Computed values

When metal–ligand bond cleavage on Rh(211) (Rh(cyclo[C(CHCH$_3$)CHCHCHCH])(chd)* → Rh(chd)* + cyclo[C(CHCH$_3$)CHCHCHCH]*) (chd: 1,3-cyclohexadiene) is calculated with r2SCAN+rVV10//rev-vdW-DF2 (remark: the same calculation in rev-vdW-DF2 missed its lab check; the slab's lower magnetic state isn't used), the activation barrier from the adsorbed reactant is 0.31 eV. We ran ωB97M-V//ωB97X-D3(BJ) on anion dissociation (HfHF⁻ → HfH + F⁻, gas phase) (remark: not checked against measurements) and found that its dissociation energy at 0 K is 4.08 eV. We ran ωB97M-V//ωB97X-D3(BJ) on gaseous CoCp(CNMe)⁺ (cation of: (cyclopentadienyl)(methyl isocyanide)cobalt) and found that its ground-state spin multiplicity is 4. We ran r2SCAN on r2SCAN+rVV10 geometries on an Al atom (bonded to 3 C, and to N of the surface) of intact adsorbed AlMe3 on (0001)-oriented β-Si$_3$N$_4$ with surface concentrations of 6.0 × 10¹⁴ NH$_2$/cm² and 6.0 × 10¹⁴ NH/cm² (coverage 0.67 × 10¹⁴ cm⁻²) and found that its Bader charge of Al (ground state) is 2.31 e, its Bader charge of Al (with the core hole, counting its charge) is 2.40 e and its adsorbate's gain of Bader electrons with the core hole (which overstates the charge transfer) is 0.17. We ran r²SCAN on Si in Fd-3m (in shear on (111) along [-1-12], other stresses relaxed) and found that its strain normal to the plane (at 21% shear strain) is 1.1 %. When gaseous PbBr3 is calculated with PBE0-D3(BJ), the dipole moment is 2.05 D, the HOMO energy is -7.75 eV, the calculated HOMO-LUMO gap is 2.06 eV, the zero-point energy is 4.4 kJ/mol, the standard entropy at 298 K is 389 J/(mol K) and the harmonic wavenumber of the strongest infrared band is 204 cm-1. When Mg/Ta co-substituted wurtzite AlN with cation-site fractions of 4.17% Mg and 2.08% Ta (cell and ions relaxed to zero stress, one Al$_{45}$Mg$_2$TaN$_{48}$ SQS cell, single ferroelectric domain) is calculated with GGA-PBEsol (remark: not checked against measurements), the piezoelectric constant e33 is 1.70 C/m², the piezoelectric constant e31 is -0.64 C/m², the piezoelectric constant e15 is -0.34 C/m² and the piezoelectric constant e31,f of a clamped film is -1.22 C/m². When gaseous BMeI (name: iodo(methyl)boron) is calculated with PBE0-D3(BJ)//ωB97X-D3(BJ), the adiabatic ionization energy is 6.58 eV. When substitutional Tc on the Ga site in β-Ga$_2$O$_3$ (4-fold O-coordinated Ga site, mean distance 1.84 Å, total magnetic moment 1 μB for q = +3 and 2 μB for q = +2, metastable configuration for q = +2) is calculated with DD-r2SCAN (remark: the host also self-traps holes; such values missed their lab check), the vertical emission energy if radiative (hole capture at charge +2) is 0.32 eV and the vertical photoionization energy (hole release from charge +3) is 2.66 eV. We ran r2SCAN-D4//ωB97X-D3(BJ) on the polar dissociation of an isolated BFBr molecule to BF⁺ and Br⁻ by electron impact (remark: not checked against measurements) and found that its thermochemical threshold energy at 0 K is 9.93 eV. When a Sn–F defect pair (Sn$_{\mathrm{Ga}}$–F$_{\mathrm{i}}$) in ZnGaInO$_4$ in P2/m (ordered cations, ground-state configuration in each charge state) is calculated with r²SCAN (remark: not checked against measurements), the relaxation volume (charge +1, Fermi level at the valence band top) is 18.9 Å³ and the relaxation volume (charge +1, Fermi level at the conduction band bottom) is 22.1 Å³. We ran r2SCAN + T-matrix and Boltzmann transport on substitutional Mg on the Zn site in ZnO (neutral defects, 1 × 10²⁰ cm⁻³, 300 K, RTA) (remark: this method missed its lab check) and found that its phonon frequency (below which 50% of the heat is carried) is 2.1 THz and its phonon mean free path (below which 50% of the heat is carried) is 120 nm.